Computed values

According to DFT (r2SCAN), cubic Th$_{3}$Bi$_{4}$ (space group I$\bar{4}$3d) has a volumetric mass density of 11.28 g/cm3, an energy relative to the most stable decomposition products of -90 meV/atom and an energy of cohesion of 4.65 eV per atom.
At the DFT (r2SCAN) level, YCd4O(BO3)3 (space group Cm) shows a volumetric mass density of 5.67 g/cm3, an energy relative to the most stable decomposition products of 5 meV/atom and an energy of cohesion of 5.32 eV per atom.
According to DFT (r2SCAN), BaAu4Cd2 (space group I4/mmm) has a volumetric mass density of 12.39 g/cm3, an energy relative to the most stable decomposition products of -13 meV/atom, an energy of cohesion of 3.05 eV per atom and a N(E$_{F}$) of 0.25 per eV per atom.
According to DFT (r2SCAN), cubic CsVN$_{2}$ (space group Fd$\bar{3}$m) has a volumetric mass density of 4.89 g/cm3, an energy relative to the most stable decomposition products of -201 meV/atom and an energy of cohesion of 4.70 eV per atom.
According to DFT (r2SCAN), filled skutterudite BaFe$_{4}$As$_{12}$ has a volumetric mass density of 7.11 g/cm3, an energy relative to the most stable decomposition products of 32 meV/atom, an energy of cohesion of 3.49 eV per atom and a N(E$_{F}$) of 0.31 per eV per atom.
According to optB86b-vdW, tetragonal Ba$_{4}$Sb$_{5}$Br$_{2}$ (space group I4/mmm) has a volumetric mass density of 5.71 g/cm3, an energy relative to the most stable decomposition products of 57 meV/atom and a N(E$_{F}$) of 0.57 per eV per atom.
According to DFT (r2SCAN), hexagonal NaCaSb (space group P6$_{3}$/mmc) has a volumetric mass density of 3.62 g/cm3 and an energy of cohesion of 2.85 eV per atom.
According to DFT (r2SCAN), hexagonal CuTh$_{2}$AsN$_{2}$ (space group P6$_{3}$/mmc) has a volumetric mass density of 9.64 g/cm3, an energy relative to the most stable decomposition products of -106 meV/atom and an energy of cohesion of 6.27 eV per atom.